* Si, neutral silicon self-interstitial, 32-atom cell: GGA-PBEsol total magnetization of the cell 0.019 Bohr magnetons, maximum atom-resolved spin moment 0.001 Bohr magnetons
* HfIN, neutral hafnium vacancy in a sheet, under -2% of biaxial strain in its plane, 24-atom cell: GGA-PBEsol (remark: doubtful: the moment doesn't fit the electron count, so bands are partly filled on this k-mesh) total magnetization of the cell 1.625 Bohr magnetons, maximum atom-resolved spin moment 0.297 Bohr magnetons